Computed values

crystal & theory & size of the imaginary frequency along the reaction coordinate at the transition state [cm-1] & r‡(O···H), breaking [Å] & r‡(Zn···Br), breaking [Å] & transition-state Br-H bond length (bond being formed) [Å] & transition-state Zn-O bond length (bond being formed) [Å] \\
\hline
gas-phase reaction ZnBr2 + H2O → ZnBr(OH) + HBr & ωB97M-V & 232 & 1.603 & 2.792 & 1.493 & 1.819 \\